Simulation summary

VCrW6 (Pmmn), 2 + 2 superlattice | r2SCAN | mean interatomic distance between chromium and its 8 nearest neighbouring atoms: 2.678 Å